| Compound | Symmetry | Case | Theory | Remark | Mean nearest-neighbour (NN) spacing [Å] | Distance between the outermost atomic planes [Å] | Mean layer spacing [Å] |
|---|---|---|---|---|---|---|---|
| MnS2 | P-1 | sheet, 2 layers | PBE+D3(BJ) | doubtful | 2.214 | 9.041 | 5.809 |